Computed values

The etch step (*Ge)SiH3 + H(g) → *Ge• + SiH4(g) (H• breaking the last Si-Ge back bond, from the Si side) on Ge(111), with one H on each top Ge atom (1.25 nm² cell) was studied in r2SCAN+rVV10, where its zero-point correction to the reaction energy (from the separated reactants to the separated products) equals 0.17 eV. Within r2SCAN+rVV10, the etch step (*O)SiF2(CH3) + HF(g) + NH3(g) → *OH + NH3(g) + SiF3(CH3)(g) (HF breaking the last Si-O back bond, with NH3 as the proton's relay) on (101) surface of α-cristobalite SiO2 with a single-silanol density of 4.9 nm⁻² (A_cell = 1.63 nm²) is found to have a zero-point correction to the reaction energy (from the separated reactants to the separated products) of 0.05 eV. Within r2SCAN+rVV10, the etch step (*Si)2SiCl2 + F(g) → (*Si)SiCl2F + *Si• (F• breaking the Si-Si back bond; once the site has reacted with 1 Cl2) on Si(100)-(2×1), with one Cl on each dimer atom (1.18 nm² cell) (remark: includes the strain of a crowded layer; the path was followed in a higher electronic state) is found to have a zero-point correction to the reaction energy (from the separated reactants to the product) of 0.07 eV. Within r2SCAN+rVV10, the etch step (*N)SiF3 + HF(g) + H2O(g) → *NH + H2O(g) + SiF4(g) (HF breaking the last Si-N back bond, with H2O as the proton's relay; once the site has reacted with 2 HF) on amorphous Si3N4 surface with 4.3 F/nm² and 4.3 NH/nm² (reaction site: Si, initial bonds to F: 1.57, 1.57 and 1.58 Å, to N: 1.68 Å, bond broken: 1.68 Å, cell area: 1.16 nm²) (remark: its edge-sharing tetrahedra may be unusually reactive; one patch of a glass that a learned potential made; one site of one small amorphous model; the reference surface relaxed to a lower form; the surface is metastable, as it has a lower form) is found to have a zero-point correction to the reaction energy (from the separated reactants to the separated products) of 0.08 eV. Within r2SCAN+rVV10, the etch step (*Ge)2(*GeCl)SiCl + Cl(g) → (*Ge)(*GeCl)SiCl2 + *Ge• (Cl• breaking the Si-Ge back bond, from the Si side) on Si0.5Ge0.5(100)-(2×1) with one Cl per dimer atom (initial bond lengths at one Si site: Si–Cl 2.04 Å, Si–Ge 2.38, 2.39, 2.46 Å, cell area 1.22 nm²) (remark: a structure isn't fully relaxed; its electronic state is in doubt; one random arrangement of the alloy; without the halogen atom's spin-orbit coupling) is found to have a zero-point correction to the reaction energy (from the separated reactants to the product) of 0.02 eV. Within r2SCAN+rVV10, the ligand transfer F* + HCl → Cl* + HF, which hands Cl to a top Pb atom (originally bonded to 7 F) on β-PbF2 (111) facet (1.35 nm² slab cell) (remark: may include a rearrangement of the surface; other bonds change too) is found to have a zero-point correction to the reaction energy (from the separated reactants to the separated products) of 0.06 eV. The reaction H2(g) + Cl* → H* + HCl(g) (exchange with a surface group; the molecule's H atom bonds to the surface group's Cl atom, and the rest of the molecule stays on the surface) at a surface In atom on otherwise clean InP(110) (a neighbouring P bears H, 1.47 nm² cell) was studied in r2SCAN+rVV10, where its zero-point correction to the reaction energy (from the separated reactants to the separated products) equals 0.05 eV. Within r2SCAN+rVV10, the etch step *TaOF2 + *F → TaOF3(g) (the Ta is an adatom, and takes F from the terrace) on Ta(110) with its terrace covered by 7.3 F per nm² (1.23 nm² slab cell) is found to have a zero-point correction to the reaction energy (to the separated products) of 0.00 eV. Within r2SCAN+rVV10, the reaction In-O + H2 → In-H + H-O of one molecule with one In-O bond in In2O3 (amorphous) (for a single typical 2.23 Å bond, target In 6-fold coordinated by O, leaving O 4-fold by In at 101°, 103° and 114° to the bond) (remark: a learned potential made the glass; other bonds change too; reducing the cations instead may be far more favourable) is found to have a zero-point correction to the reaction energy (from the free gas and the empty glass) of 0.21 eV. Within r2SCAN+rVV10, the reaction Hf-O + H2S → Hf-SH + H-O of one molecule with one Hf-O bond in HfO2 (amorphous) (attack at Hf 6-fold coordinated by O, leaving O 3-fold coordinated by Hf at 106° and 147° to the reacting bond, one 2.08 Å bond chosen for low TS and product energies) (remark: a learned potential made the glass; other bonds change too; the attacked bond doesn't fully break) is found to have a zero-point correction to the reaction energy (from the free gas and the empty glass) of 0.19 eV. The reaction Si-O + HBr → Si-Br + H-O of one molecule with one Si-O bond in carbon-doped oxide (SiCOH) with one CH3 for every three Si (amorphous Si30C10O55H30 model) (a single typical 1.63 Å bond between the attacked Si (bound to 3 O, 1 C) and the leaving O (bound to 2 Si, bond angle 144°)) was studied in r2SCAN+rVV10 (remark: the glass is a bond-switching model; the attacked bond doesn't fully break), where its zero-point correction to the reaction energy (from the free gas and the empty glass) equals 0.15 eV. Within r2SCAN+rVV10, the reaction Sn-O + H2O → Sn-OH + H-O of one molecule with one Sn-O bond in SnO2 (amorphous) (for one 1.93 Å Sn–O bond chosen for its low-energy transition state, attacked Sn coordinated by 5 O, leaving O by 2 Sn, Sn–O–Sn angle 128°) (remark: a learned potential made the glass; other bonds change too; the attacked bond doesn't fully break) is found to have a zero-point correction to the reaction energy (from the free gas and the empty glass) of 0.13 eV. Within r2SCAN+rVV10, the ligand transfer O* + SOBr2 → O-SOBr* + Br*, which hands Br to a top Zn atom (originally bonded to 3 O) on unmodified (10-10) surface of B4-type (wurtzite) ZnO (1.34 nm² slab cell) (remark: other bonds change too) is found to have a zero-point correction to the reaction energy (from the separated reactants to the product) of 0.02 eV. Within r2SCAN+rVV10, the reaction Hf-O + H2 → Hf-H + H-O of one molecule with one Hf-O bond in Hf2Si2O5N2 (amorphous) (at one 1.96 Å bond picked for a low transition state, with the attacked Hf bonded to 4 O and 2 N, and the leaving O to 1 Si and 1 Hf at an angle of 131° to the bond) (remark: a learned potential made the glass; other bonds change too; the attacked bond doesn't fully break) is found to have a zero-point correction to the reaction energy (from the free gas and the empty glass) of 0.20 eV. The reaction O-H* + O-Mg(OH)* → (O)2Mg* + H2O (condensation; following O-H* + MgCp2 → O-Mg(C5H5)* + CpH and then O-Mg(C5H5)* + H2O → O-Mg(OH)* + CpH; the grafted Mg is bonded to one O and two OH of the surface) on hydroxylated MgO(111), with 13.1 bridging OH per nm² (A_cell = 0.91 nm²) was studied in r2SCAN+rVV10 (remark: other bonds change too), where its zero-point correction to the reaction energy (to the separated products) equals -0.04 eV. The reaction Si2H6(g) → SiH3* + SiH3* (dissociative adsorption; SiH3 goes to the Ga atom and SiH3 to the P atom) at the two atoms of one dimer (bare Ga and bare P) on adsorbate-free GaP(001)-2×4 with mixed dimers (A_cell = 2.36 nm²) was studied in r2SCAN+rVV10 (remark: the path's product lies well above the lowest), where its zero-point correction to the reaction energy (from the separated reactants to the product) equals -0.04 eV. Within r2SCAN+rVV10, the reaction W-O + H2 → W-H + H-O of one molecule with one W-O bond in WO3 (amorphous) (at one 1.7 Å bond picked for a low product, with the attacked W bonded to 4 O, and the leaving O to 1 W) (remark: a learned potential made the glass; other bonds change too; its cells are open ones, with large voids; reducing the cations instead may be far more favourable; the attacked bond doesn't fully break) is found to have a zero-point correction to the reaction energy (from the free gas and the empty glass) of 0.22 eV. The reaction Si-Si + H2S → Si-SH + H-Si of one molecule with one Si-Si bond in hydrogenated amorphous silicon, with 10% H (modelled as H12Si108) (at one 2.29 Å bond picked as typical, with the attacked Si bonded to 1 H and 3 Si, and the leaving Si to 4 Si at angles of 103°, 113° and 123° to the bond) was studied in r2SCAN+rVV10 (remark: a learned potential made the glass; other bonds change too; some cells of the glass have a lower form; the attacked bond doesn't fully break), where its zero-point correction to the reaction energy (from the free gas and the empty glass) equals 0.03 eV. The reaction Hf-O + NH3 → Hf-NH2 + H-O of one molecule with one Hf-O bond in amorphous La2Hf2O7 (at one 1.99 Å bond picked for a low product, with the attacked Hf bonded to 5 O, and the leaving O to 2 Hf and 2 La at angles of 95°, 124° and 127° to the bond) was studied in r2SCAN+rVV10 (remark: a learned potential made the glass; other bonds change too; the attacked bond doesn't fully break), where its zero-point correction to the reaction energy (from the free gas and the empty glass) equals 0.07 eV. The reaction 2 Sb (top layer) → Sb2(g) + a dimer vacancy (desorption of a group V dimer) at the two atoms of one dimer (bare Sb and bare Sb) on adsorbate-free GaAs(001)-β2(2×4) (outermost-layer dimer, 2.55 nm² slab cell) was studied in r2SCAN+rVV10, where its zero-point correction to the reaction energy (to the separated products) equals -0.03 eV. The etch step HBr(g) → Br (on 3 Ni) + H (on 3 Ni) (HBr breaking its H-Br bond) on bare Ni(111) (0.83 nm² cell) was studied in r2SCAN+rVV10, where its zero-point correction to the reaction energy (from the separated reactants to the product) equals 0.04 eV.